Relaxed structures from a DFT study of HCO adsorbed on Al-terminated D023-ZrAl3(110)

They can include metastable forms and reference structures, such as a clean host or a free molecule. Learned potentials proposed many of the starting structures, and made any amorphous part.

A slab (Al66CHOZr18), relaxed in rev-vdW-DF2 with the first 48 atoms held:
87
Lattice="12.1265 0 0 -0.2084 12.1247 0 0 0 25" pbc="T T F"
Al 6.063 0 6
Al 0.993 1.01 6
Al 8.05 2.021 6
Al 2.979 3.031 6
Al 10.036 4.042 6
Al 4.966 5.052 6
Al -0.104 6.062 6
Al 6.952 7.073 6
Al 1.882 8.083 6
Al 8.938 9.094 6
Al 3.869 10.104 6
Al 10.925 11.114 6
Al 3.529 0.505 7.417
Zr 10.662 1.439 7.417
Zr 5.437 2.602 7.417
Al 0.444 3.537 7.417
Al 7.502 4.546 7.417
Zr 2.508 5.481 7.417
Zr 9.41 6.644 7.417
Al 4.416 7.579 7.417
Al 11.474 8.588 7.417
Zr 6.481 9.523 7.417
Zr 1.256 10.685 7.417
Al 8.389 11.62 7.417
Al 6.063 0 8.834
Al 0.993 1.01 8.834
Al 8.05 2.021 8.834
Al 2.979 3.031 8.834
Al 10.036 4.042 8.834
Al 4.966 5.052 8.834
Al -0.104 6.062 8.834
Al 6.952 7.073 8.834
Al 1.882 8.083 8.834
Al 8.938 9.094 8.834
Al 3.869 10.104 8.834
Al 10.925 11.114 8.834
Zr 3.451 0.581 10.25
Al 10.584 1.516 10.25
Al 5.515 2.525 10.25
Zr 0.522 3.46 10.25
Zr 7.423 4.623 10.25
Al 2.43 5.558 10.25
Al 9.488 6.567 10.25
Zr 4.495 7.502 10.25
Zr 11.396 8.665 10.25
Al 6.403 9.599 10.25
Al 1.334 10.608 10.25
Zr 8.467 11.543 10.25
Al 6.066 0.024 11.591
Al 8.033 2.026 11.592
Al 10.037 4.041 11.584
Al -0.088 6.064 11.595
Al 1.891 8.062 11.6
Al 3.865 10.114 11.584
Al 0.99 1.006 11.727
Al 2.961 3.009 11.745
Al 6.944 7.07 11.733
Al 8.954 9.107 11.713
Al 10.907 11.097 11.71
Al 4.989 5.069 11.765
Zr 10.611 1.436 13.034
Zr 9.449 6.635 13.035
Zr 6.474 9.584 13.029
Zr 1.246 10.623 13.033
Zr 5.369 2.628 13.201
Zr 2.564 5.414 13.197
Al 4.443 7.634 13.23
Al 3.463 0.438 13.259
Al 0.361 3.514 13.256
Al 7.463 4.632 13.392
Al 11.424 8.624 13.401
Al 8.436 11.574 13.41
Al 8.026 2.026 14.253
Al 9.995 4.041 14.268
Al -0.1 6.048 14.267
Al 1.881 8.055 14.27
Al 3.86 10.092 14.273
Al 5.835 12.123 14.256
Al 0.909 0.919 14.547
Al 8.967 9.124 14.531
Al 10.9 11.086 14.534
Al 2.655 2.8 14.558
Al 5.163 5.478 14.577
Al 7.06 7.194 14.552
O 4.359 3.079 15.167
C 3.665 4.434 15.29
H 3.347 4.563 16.337

A slab (Al66CHOZr18), relaxed in rev-vdW-DF2 with the first 48 atoms held:
87
Lattice="12.1265 0 0 -0.2084 12.1247 0 0 0 25" pbc="T T F"
Al 6.063 0 6
Al 0.993 1.01 6
Al 8.05 2.021 6
Al 2.979 3.031 6
Al 10.036 4.042 6
Al 4.966 5.052 6
Al -0.104 6.062 6
Al 6.952 7.073 6
Al 1.882 8.083 6
Al 8.938 9.094 6
Al 3.869 10.104 6
Al 10.925 11.114 6
Al 3.529 0.505 7.417
Zr 10.662 1.439 7.417
Zr 5.437 2.602 7.417
Al 0.444 3.537 7.417
Al 7.502 4.546 7.417
Zr 2.508 5.481 7.417
Zr 9.41 6.644 7.417
Al 4.416 7.579 7.417
Al 11.474 8.588 7.417
Zr 6.481 9.523 7.417
Zr 1.256 10.685 7.417
Al 8.389 11.62 7.417
Al 6.063 0 8.834
Al 0.993 1.01 8.834
Al 8.05 2.021 8.834
Al 2.979 3.031 8.834
Al 10.036 4.042 8.834
Al 4.966 5.052 8.834
Al -0.104 6.062 8.834
Al 6.952 7.073 8.834
Al 1.882 8.083 8.834
Al 8.938 9.094 8.834
Al 3.869 10.104 8.834
Al 10.925 11.114 8.834
Zr 3.451 0.581 10.25
Al 10.584 1.516 10.25
Al 5.515 2.525 10.25
Zr 0.522 3.46 10.25
Zr 7.423 4.623 10.25
Al 2.43 5.558 10.25
Al 9.488 6.567 10.25
Zr 4.495 7.502 10.25
Zr 11.396 8.665 10.25
Al 6.403 9.599 10.25
Al 1.334 10.608 10.25
Zr 8.467 11.543 10.25
Al 8.052 2.013 11.585
Al 10.034 4.041 11.583
Al 12.019 6.064 11.583
Al 1.874 8.085 11.586
Al 3.868 10.102 11.583
Al 5.856 12.122 11.583
Al 1.008 1.026 11.725
Al 2.969 3.021 11.717
Al 4.977 5.063 11.718
Al 6.938 7.058 11.724
Al 8.952 9.107 11.729
Al 10.917 11.106 11.71
Zr 10.659 1.454 13.048
Zr 5.453 2.587 13.046
Zr 2.492 5.497 13.046
Zr 1.271 10.682 13.046
Zr 9.412 6.628 13.051
Zr 6.465 9.525 13.051
Al 3.478 0.567 13.412
Al 0.506 3.488 13.412
Al 7.439 4.596 13.406
Al 4.467 7.517 13.406
Al 11.387 8.681 13.355
Al 8.484 11.533 13.359
Al 8.057 2.013 14.24
Al 10.037 4.042 14.229
Al 12.017 6.079 14.237
Al 1.874 8.092 14.24
Al 3.869 10.105 14.229
Al 5.871 12.12 14.237
Al 1.032 1.05 14.536
Al 2.977 3.028 14.525
Al 4.968 5.054 14.525
Al 6.91 7.03 14.534
Al 11.053 11.243 14.63
Al 8.806 8.96 14.657
C 9.577 9.725 16.319
O 10.482 10.646 16.296
H 9.301 9.427 17.353

A slab (Al66CHOZr18), relaxed in rev-vdW-DF2 with the first 48 atoms held:
87
Lattice="12.1265 0 0 -0.2084 12.1247 0 0 0 25" pbc="T T F"
Al 6.063 0 6
Al 0.993 1.01 6
Al 8.05 2.021 6
Al 2.979 3.031 6
Al 10.036 4.042 6
Al 4.966 5.052 6
Al -0.104 6.062 6
Al 6.952 7.073 6
Al 1.882 8.083 6
Al 8.938 9.094 6
Al 3.869 10.104 6
Al 10.925 11.114 6
Al 3.529 0.505 7.417
Zr 10.662 1.439 7.417
Zr 5.437 2.602 7.417
Al 0.444 3.537 7.417
Al 7.502 4.546 7.417
Zr 2.508 5.481 7.417
Zr 9.41 6.644 7.417
Al 4.416 7.579 7.417
Al 11.474 8.588 7.417
Zr 6.481 9.523 7.417
Zr 1.256 10.685 7.417
Al 8.389 11.62 7.417
Al 6.063 0 8.834
Al 0.993 1.01 8.834
Al 8.05 2.021 8.834
Al 2.979 3.031 8.834
Al 10.036 4.042 8.834
Al 4.966 5.052 8.834
Al -0.104 6.062 8.834
Al 6.952 7.073 8.834
Al 1.882 8.083 8.834
Al 8.938 9.094 8.834
Al 3.869 10.104 8.834
Al 10.925 11.114 8.834
Zr 3.451 0.581 10.25
Al 10.584 1.516 10.25
Al 5.515 2.525 10.25
Zr 0.522 3.46 10.25
Zr 7.423 4.623 10.25
Al 2.43 5.558 10.25
Al 9.488 6.567 10.25
Zr 4.495 7.502 10.25
Zr 11.396 8.665 10.25
Al 6.403 9.599 10.25
Al 1.334 10.608 10.25
Zr 8.467 11.543 10.25
Al 6.063 0.01 11.646
Al 8.05 2.014 11.583
Al 10.043 4.045 11.589
Al -0.089 6.065 11.588
Al 1.883 8.07 11.588
Al 3.862 10.102 11.584
Al 0.995 1.015 11.717
Al 4.998 5.073 11.73
Al 6.94 7.08 11.725
Al 8.938 9.127 11.725
Al 10.891 11.114 11.723
Al 2.97 2.993 11.755
Zr 5.507 2.593 13.048
Zr 9.444 6.673 13.037
Zr 1.221 10.645 13.027
Zr 10.643 1.468 13.085
Zr 2.558 5.438 13.122
Zr 6.446 9.564 13.079
Al 3.443 0.494 13.23
Al 7.455 4.702 13.345
Al 0.51 3.466 13.409
Al 4.472 7.549 13.363
Al 11.397 8.657 13.437
Al 8.364 11.642 13.47
Al 10.045 4.112 14.249
Al -0.079 6.064 14.244
Al 1.867 8.058 14.243
Al 3.784 10.072 14.25
Al 8.062 2.203 14.25
Al 5.646 12.063 14.416
Al 1.058 0.999 14.536
Al 6.961 7.097 14.549
Al 8.93 9.136 14.545
Al 10.895 11.116 14.546
Al 5.012 5.11 14.586
Al 3.102 2.92 14.657
C 6.064 1.77 15.243
O 5.002 2.773 15.245
H 6.665 1.89 16.167

A slab (Al66CHOZr18), relaxed in rev-vdW-DF2 with the first 48 atoms held:
87
Lattice="12.1265 0 0 -0.2084 12.1247 0 0 0 25" pbc="T T F"
Al 6.063 0 6
Al 0.993 1.01 6
Al 8.05 2.021 6
Al 2.979 3.031 6
Al 10.036 4.042 6
Al 4.966 5.052 6
Al -0.104 6.062 6
Al 6.952 7.073 6
Al 1.882 8.083 6
Al 8.938 9.094 6
Al 3.869 10.104 6
Al 10.925 11.114 6
Al 3.529 0.505 7.417
Zr 10.662 1.439 7.417
Zr 5.437 2.602 7.417
Al 0.444 3.537 7.417
Al 7.502 4.546 7.417
Zr 2.508 5.481 7.417
Zr 9.41 6.644 7.417
Al 4.416 7.579 7.417
Al 11.474 8.588 7.417
Zr 6.481 9.523 7.417
Zr 1.256 10.685 7.417
Al 8.389 11.62 7.417
Al 6.063 0 8.834
Al 0.993 1.01 8.834
Al 8.05 2.021 8.834
Al 2.979 3.031 8.834
Al 10.036 4.042 8.834
Al 4.966 5.052 8.834
Al -0.104 6.062 8.834
Al 6.952 7.073 8.834
Al 1.882 8.083 8.834
Al 8.938 9.094 8.834
Al 3.869 10.104 8.834
Al 10.925 11.114 8.834
Zr 3.451 0.581 10.25
Al 10.584 1.516 10.25
Al 5.515 2.525 10.25
Zr 0.522 3.46 10.25
Zr 7.423 4.623 10.25
Al 2.43 5.558 10.25
Al 9.488 6.567 10.25
Zr 4.495 7.502 10.25
Zr 11.396 8.665 10.25
Al 6.403 9.599 10.25
Al 1.334 10.608 10.25
Zr 8.467 11.543 10.25
Al 8.053 2.006 11.586
Al 10.038 4.039 11.586
Al -0.102 6.059 11.585
Al 1.887 8.082 11.589
Al 3.875 10.102 11.588
Al 5.848 12.115 11.582
Al 1.009 1.027 11.718
Al 2.958 3.014 11.718
Al 4.963 5.045 11.699
Al 10.921 11.116 11.703
Al 6.934 7.058 11.764
Al 8.946 9.111 11.757
Zr 10.665 1.47 13.036
Zr 5.439 2.572 13.026
Zr 2.486 5.486 13.043
Zr 1.269 10.68 13.046
Zr 9.421 6.635 13.062
Zr 6.501 9.51 13.201
Al 7.475 4.514 13.298
Al 4.465 7.491 13.347
Al 11.499 8.601 13.314
Al 8.469 11.614 13.294
Al 3.454 0.577 13.419
Al 0.515 3.474 13.41
Al 6.057 0.032 14.233
Al 10.042 4.04 14.248
Al 12.02 6.054 14.249
Al 3.855 10.126 14.235
Al 8.055 2.005 14.253
Al 1.914 8.084 14.254
Al 0.99 1.022 14.548
Al 2.975 3.026 14.546
Al 4.974 5.02 14.494
Al 10.898 11.097 14.5
Al 9.116 9.021 14.64
Al 7.027 6.778 14.69
O 7.466 9.485 15.37
C 6.518 8.492 15.465
H 5.703 8.766 16.151

A slab (Al66CHOZr18), relaxed in rev-vdW-DF2 with the first 48 atoms held:
87
Lattice="12.1265 0 0 -0.2084 12.1247 0 0 0 25" pbc="T T F"
Al 6.063 0 6
Al 0.993 1.01 6
Al 8.05 2.021 6
Al 2.979 3.031 6
Al 10.036 4.042 6
Al 4.966 5.052 6
Al -0.104 6.062 6
Al 6.952 7.073 6
Al 1.882 8.083 6
Al 8.938 9.094 6
Al 3.869 10.104 6
Al 10.925 11.114 6
Al 3.529 0.505 7.417
Zr 10.662 1.439 7.417
Zr 5.437 2.602 7.417
Al 0.444 3.537 7.417
Al 7.502 4.546 7.417
Zr 2.508 5.481 7.417
Zr 9.41 6.644 7.417
Al 4.416 7.579 7.417
Al 11.474 8.588 7.417
Zr 6.481 9.523 7.417
Zr 1.256 10.685 7.417
Al 8.389 11.62 7.417
Al 6.063 0 8.834
Al 0.993 1.01 8.834
Al 8.05 2.021 8.834
Al 2.979 3.031 8.834
Al 10.036 4.042 8.834
Al 4.966 5.052 8.834
Al -0.104 6.062 8.834
Al 6.952 7.073 8.834
Al 1.882 8.083 8.834
Al 8.938 9.094 8.834
Al 3.869 10.104 8.834
Al 10.925 11.114 8.834
Zr 3.451 0.581 10.25
Al 10.584 1.516 10.25
Al 5.515 2.525 10.25
Zr 0.522 3.46 10.25
Zr 7.423 4.623 10.25
Al 2.43 5.558 10.25
Al 9.488 6.567 10.25
Zr 4.495 7.502 10.25
Zr 11.396 8.665 10.25
Al 6.403 9.599 10.25
Al 1.334 10.608 10.25
Zr 8.467 11.543 10.25
Al 6.061 0 11.587
Al 8.049 2.011 11.585
Al 10.027 4.033 11.578
Al 12 6.049 11.587
Al 1.871 8.072 11.604
Al 3.873 10.087 11.574
Al 1.015 1.023 11.727
Al 2.982 3.038 11.707
Al 6.978 7.085 11.665
Al 8.959 9.119 11.713
Al 10.919 11.106 11.72
Al 4.984 5.089 11.792
Zr 10.65 1.448 13.046
Zr 9.411 6.632 13.027
Zr 6.494 9.553 13.046
Zr 5.447 2.572 13.071
Zr 2.468 5.501 13.101
Zr 1.291 10.632 13.065
Al 3.476 0.54 13.346
Al 7.484 4.586 13.338
Al 4.599 7.571 13.282
Al 0.504 3.463 13.41
Al 11.33 8.673 13.367
Al 8.47 11.554 13.408
Al 6.089 0.016 14.247
Al 8.06 2.007 14.246
Al 10.051 4.041 14.235
Al 3.904 10.194 14.234
Al 11.963 6.073 14.251
Al 1.688 8.115 14.328
Al 1.002 0.99 14.53
Al 2.998 2.951 14.504
Al 6.979 7.06 14.485
O 3.286 7.098 14.632
Al 8.935 9.1 14.557
Al 10.929 11.11 14.555
Al 5.106 4.881 14.692
C 3.441 5.768 15.223
H 2.842 5.705 16.14
